Calculated properties

Compound & Symmetry & Case & Functional & Average electron effective mass [m₀] \\
\hline
GeHfN₈Si₃Sn & Pm & at 3 gigapascals & WC & 0.40 \\